the Si adatom on RhSi(010) (MnP-type, Rh/Si-terminated) (bulk-truncated surface) was studied in PBEsol + transition-state theory with r2SCAN vibrations (remark: the same calculation in r2SCAN missed its lab check on pure metals' adatoms), where its log10 of the defect's own diffusion coefficient in cm²/s at 300 °C (along [100]) equals -12.5, its log10 of the surface mass-transport diffusivity δD in cm³/s at 100 °C (along [100], stoichiometric crystal) equals -30.7, its log10 of the surface mass-transport diffusivity δD in cm³/s at 300 °C (along [100], stoichiometric crystal) equals -23.5 and its log10 of the surface mass-transport diffusivity δD in cm³/s at 400 °C (along [100], stoichiometric crystal) equals -21.5.
Within r2SCAN + transition-state theory with r2SCAN vibrations, the Si vacancy on Hf/Si-terminated FeB-type HfSi(110) (ideal cut) (remark: this method missed its lab check on pure metals' adatoms; a lower path may exist; uses lower magnetic states in which it wasn't relaxed; another, rearranged cut of this plane is lower; this ideal face wouldn't be stable in equilibrium) is found to have a log10 of the defect's own diffusion coefficient in cm²/s at 300 °C (along [001]) of -23.3, a log10 of the surface mass-transport diffusivity δD in cm³/s at 100 °C (along [001], stoichiometric crystal) of -73.2, a log10 of the surface mass-transport diffusivity δD in cm³/s at 300 °C (along [001], stoichiometric crystal) of -50.5 and a log10 of the surface mass-transport diffusivity δD in cm³/s at 400 °C (along [001], stoichiometric crystal) of -44.2.
the Si adatom on the CuAl2-type Ta2Si(110) surface with mixed Si/Ta termination (without reconstruction, thermodynamically most stable termination) was studied in RPBE + transition-state theory with r2SCAN vibrations (remark: the same calculation in r2SCAN missed its lab check on pure metals' adatoms; this ideal face wouldn't be stable in equilibrium), where its log10 of the defect's own diffusion coefficient in cm²/s at 300 °C (across [001]) equals -10.3.
Within r2SCAN + transition-state theory with r2SCAN vibrations, the Ni adatom on Si-terminated fluorite NiSi2(311) (without reconstruction, thermodynamically most stable termination) (remark: this method missed its lab check on pure metals' adatoms; its lowest form is Ni on Si's site plus Si adatom; a lower path may exist; a lower form of the defect may exist; this ideal face wouldn't be stable in equilibrium) is found to have a log10 of the defect's own diffusion coefficient in cm²/s at 300 °C (across [0-11]) of -16.8.